We ran MACE-MPA-0 (machine-learned potential) on tetragonal LaFe2Ga2 (I4/mmm) and found that its frequency of the lowest Γ-point optical mode (negative values denote imaginary frequencies) is 23.20 cm-1.
We ran r2SCAN meta-GGA on monoclinic MgY2F8 (C2/m) (+3% [010] uniaxial strain) and found that its calculated smallest direct gap is 8.127 eV.
We ran r2SCAN meta-GGA on KNaSn2Cl6 (R3) and found that its volume is 32.3 A^3/atom.
When Rb2AlH5 (P4/mmm) (on the lattice of Cs2AlH5) is calculated with HSE06 hybrid DFT, the frequency of the lowest Γ-point optical mode (negative values denote imaginary frequencies) is 18.41 cm-1.
We ran HSE06 hybrid DFT on tetragonal ZrCuIn2 (P4/mmm) (at the lattice parameters of ZrAgIn2) (remark: without LO-TO splitting) and found that its highest-frequency Γ mode without LO–TO splitting is 194 cm-1.
When triclinic HHgCl3 (P-1) (at 3 gigapascals) is calculated with SCAN+rVV10, the calculated band gap is 2.77 eV.
When monoclinic Mg2BeS3 (Cc) (applied [010]–[001] shear of +3%) is calculated with r2SCAN meta-GGA, the frequency of the lowest Γ-point optical mode (negative values denote imaginary frequencies) is 100.4 cm-1, the orientationally averaged electronic relative permittivity ε_r,∞ is 4.159 and the directionally averaged long-wavelength refractive index is 2.039.
When orthorhombic Nb2CoSi2 (Immm) is calculated with r2SCAN meta-GGA, the room-temperature resistivity is 29.7 μΩ·cm.
When tetragonal CdZnGaAl2 (I4mm) is calculated with PET-OMAD-S (machine-learned potential) (remark: without LO-TO splitting), the highest-frequency Γ mode without LO–TO splitting is 295 cm-1.
We ran DFT (PBEsol) on HfZr2Co6Sn3 (Immm) (remark: without LO-TO splitting) and found that its highest-frequency Γ mode without LO–TO splitting is 233 cm-1.
We ran DFT (PBEsol) on rhombohedral Sn5SSe2Te2 (R3m) and found that its frequency of the lowest Γ-point optical mode (negative values denote imaginary frequencies) is 16.66 cm-1.
When Mg2NiSi (P63/mmc) is calculated with r2SCAN meta-GGA, the volume is 15.6 A^3/atom.